Calculated properties

Crystal & Symmetry & Method & a-axis lattice constant [Å] & Cell length c [Å] & Crystallographic density D_x [g/cm^3] & Mean nearest-neighbour (NN) spacing [Å] & Average interlayer distance d [Å] \\
\hline
Pd₂Te₂SeS & P3m1 & r2SCAN+D3(BJ) & 3.859 & 9.795 & 7.612 & 2.577 & 9.794 \\